[r2SCAN+U] Pb₂InNpBr₈ (space group P2/m, No. 10): magnetic moment = 0.33 μB per atom
[r²SCAN] Ba₆Ir₂In (space group Immm, No. 71): magnetic moment = 0.08 μB per atom
[r²SCAN] GdRuCu (space group Imma, No. 74): magnetic moment = 2.37 μB per atom
[r2SCAN+U] Ba₃CuFe₂O₉ (space group C2/m, No. 12): magnetic moment = 0.53 μB per atom
[r²SCAN] V₁₂RhPt₃ (space group Pmmm, No. 47): magnetic moment = 0.00 μB per atom
[r2SCAN+U+rVV10] AgCu5Cl12 (space group P-1): magnetic moment = 0.00 μB per atom
[r²SCAN] Sc2AgSn (space group Fm-3m): magnetic moment = 0.28 μB per atom
[r2SCAN+U] GdAg₂FeO₄ (space group P3̄m1, No. 164): magnetic moment = 0.00 μB per atom